Calculated properties

Formula	Symmetry	System	Method	DOS within ~0.4 eV of EF [states/eV per atom]
trigonal B6N3P2As	P3m1, trigonal	neutral N vacancy (V_N) (site 3 of 3), supercell size: 48 atoms	v2-sregTM	0.078